| formula | symmetry | functional | remark | result |
|---|---|---|---|---|
| C18H20N6O10 | C2 | r²SCAN+rVV10 | - | elastic constant (C46) 0.1 GPa |
| Y3Ga3Si | #44 | r²SCAN | - | elastic constant (C44) 51.2 GPa; elastic constant (C55) 56.0 GPa; elastic constant (C66) 75.3 GPa |
| La3Pt8Ge3 | #12 | r²SCAN | - | elastic constant (C11) 184 GPa; elastic constant (C12) 116 GPa; elastic constant (C13) 107 GPa; elastic constant (C22) 221 GPa; elastic constant (C23) 117 GPa; elastic constant (C33) 158 GPa |
| Ca4RhIn | #15 | r²SCAN | elastically unstable | elastic constant (C44) 11.1 GPa; elastic constant (C55) 12.8 GPa; elastic constant (C66) -0.2 GPa; elastic constant (C15) 11.1 GPa; elastic constant (C25) 3.3 GPa; elastic constant (C35) -6.4 GPa |
| AgMnSnS4 | #74 | r²SCAN | - | elastic constant (C11) 102 GPa; elastic constant (C12) 39.7 GPa; elastic constant (C13) 55.2 GPa; elastic constant (C22) 133 GPa; elastic constant (C23) 61.8 GPa; elastic constant (C33) 83.4 GPa |
| Sc3RhO6 | #148 | r²SCAN | - | elastic constant (C15) -0.5 GPa |
| Cs3TiCl6 | #15 | r²SCAN+U+rVV10 | - | elastic constant (C11) 34.4 GPa; elastic constant (C12) 17.5 GPa; elastic constant (C13) 13.5 GPa; elastic constant (C22) 28.7 GPa; elastic constant (C23) 12.3 GPa; elastic constant (C33) 28.6 GPa |
| ZrPtZn | Cmcm | r²SCAN | - | elastic constant (C44) 34.0 GPa; elastic constant (C55) 81.2 GPa; elastic constant (C66) 69.1 GPa |
| MnCo | #74 | r²SCAN | - | elastic constant (C11) 208 GPa; elastic constant (C12) 93.8 GPa; elastic constant (C13) 109 GPa; elastic constant (C22) 285 GPa; elastic constant (C23) 34.2 GPa; elastic constant (C33) 284 GPa |
| AlRuF6 | #148 | r²SCAN | - | elastic constant (C11) 94.9 GPa; elastic constant (C12) -8.7 GPa; elastic constant (C13) 42.6 GPa; elastic constant (C33) 124 GPa; elastic constant (C44) 76.4 GPa; elastic constant (C14) -36.7 GPa |
| YScW2N6 | #15 | r²SCAN | - | elastic constant (C11) 208 GPa; elastic constant (C12) 96.5 GPa; elastic constant (C13) 113 GPa; elastic constant (C22) 127 GPa; elastic constant (C23) 97.9 GPa; elastic constant (C33) 235 GPa |
| Ca2Ni4PtGe3 | P-4m2 | r²SCAN | - | elastic constant (C11) 162 GPa; elastic constant (C12) 68.4 GPa; elastic constant (C13) 110 GPa; elastic constant (C33) 165 GPa; elastic constant (C44) 39.5 GPa; elastic constant (C66) 27.1 GPa |